Formula & Space group & Theory & Result \\
\hline
barium silver gold oxide (Ba4AgAuO6) & Cmcm & r2SCAN meta-GGA & electron effective mass m* 1.45 m_0 \\
ordered Hf0.5Ti0.5Fe2 & P-3m1 & MACE-MPA-0 (machine-learned potential) & volume per atom 13.6 A^3/atom \\